Computed values

Calculations on ILiO₂ (Cmcm) with r²SCAN+D3(BJ) yield a directionally averaged hole effective mass (harmonic mean) of 3.215 mₑ.